Calculated properties

We ran HSE06 on a Mg–S defect pair (Mg_Hf–S_O) in baddeleyite-type HfO2 (charge -1, spin 1/2, on the O site with 3 Hf at a mean 2.08 Å, about C1 symmetry, nucleus: Hf with 6 O at 2.04 to 2.23 Å and 1 S at 2.75 Å, 2.75 Å from the atom with the most spin) (remark: this charge is never the stable one; the isotropic part lacks core polarization) and found that its A_iso(¹⁷⁷Hf) is 29.9 MHz and its ¹⁷⁷Hf anisotropic hyperfine parameter b (A∥ = a + 2b) is 5.80 MHz.